| Formula | Symmetry | Method | Average volume per atom [Å^3/atom] |
|---|---|---|---|
| LaNiB | P6₃/mmc | r2SCAN | 16.6 |